rhombohedral AlZnAsSe (#160); TASK; computed difference between the minimum direct gap and the fundamental gap with the TASK functional 0.00 eV
hexagonal Ni7B3(10-10) surface (#186); PET-MAD; adsorption energy of intact H2 from a machine-learned potential, with geometries optimized by the same potential -0.72 eV
orthorhombic Rh3NiY4 (#47); DFT-r2SCAN; incompressibility 108 GPa
monoclinic Ba2ZnP2O8 (#12); DFT-HSE06; computed E_g^dir 5.70 eV; computed band gap with SOC 5.43 eV
YZrF7 (P21); an optimally tuned hybrid with spin-orbit coupling; computed E_g 11.62 eV
rhombohedral CaBa2C6O6N6 (#148); the study of doping limits (r²SCAN, against HSE06's band edges); n-type doping limit (E_CBM − E_F) 1.33 eV; Fermi-level limit for hole doping, measured upward from the top of the valence band 1.88 eV
Heusler Co2MnSi (Fm-3m), (111) surface; DFT-r2SCAN; γ_surf 2.81 J/m²
orthorhombic Sr2Sb2S5 (#29); r²SCAN+rVV10; D_calc 3.99 g/cc; signed distance to the hull of all other phases (positive above) 94 meV per atom; atomisation energy per atom 3.98 eV per atom
orthorhombic Pd5Fe (#65); DFT-r2SCAN; average volume per atom 14.6 Å3/atom
triclinic HfFe8Se15 (#1); DFT-r2SCAN; modulus of rigidity (G) 18 GPa; modulus of elasticity 46 GPa
trigonal Ir3Si2(10-12) surface (#164); DFT (LDA); γ_surf 2.51 J/m²
Hf4NiGa (P4/mcc), (102) surface; DFT-r2SCAN; E_vac − E_F 3.66 eV
rhombohedral SeF6 (#148); HSE06+D3; E_f -1.70 eV per atom
triclinic Mn16Li7O32 (#1); r²SCAN+U; average volume per atom 10.2 Å3/atom
monoclinic Cu4Y4K2Se9 (#12); DFT-r2SCAN; D_calc 5.11 g/cc; signed distance to the hull of all other phases (positive above) 6 meV per atom; atomisation energy per atom 4.48 eV per atom
orthorhombic Y4TeS2 (#63); DFT-r2SCAN; modulus of rigidity (G) 19 GPa; modulus of elasticity 54 GPa